SrV2O5 in Pmmn by r2SCAN+rVV10 → mean electron effective mass 3.16 electron masses
Zn2Sn3O8 in P63mc by r2SCAN → net magnetic moment 0.0 μB per atom
monoclinic AlGaS3 in Cc, gap: HSE06, wavelength: 589, thickness: 500 by r2SCAN with independent particles and HSE06's gap → spread of the onset of absorption between polarisations 0.44 eV, absorption coefficient at 589 nm 0.00 per μm, limiting solar efficiency of a film 500 nm thick 1.5 %, electronic permittivity by independent particles 4.98, Abbe number 19.3
cubic Hf7Se in Fm-3m by r2SCAN → calculated band gap 0.0 eV
triclinic AlGa3O6 in P-1 by r2SCAN+rVV10 → elongation of the equilibrium shape 1.16, flatness of the equilibrium shape 1.323, share of the equilibrium shape on its main form of face 39 %, mean surface energy of the equilibrium shape 1.21 J/m², formation energy of a 5 nm particle -2.338 eV per atom, sphericity of the equilibrium shape 0.83
monoclinic niobium ditelluride, (0 0 1) surface by r2SCAN → work function 5.0 eV
Sr16Co7Nb8SbO48 in C2/m by r2SCAN+U → volume 13 Å³ per atom
trigonal Al2Ga4O9 in P-3c1 by r2SCAN → formation energy -2.5 eV per atom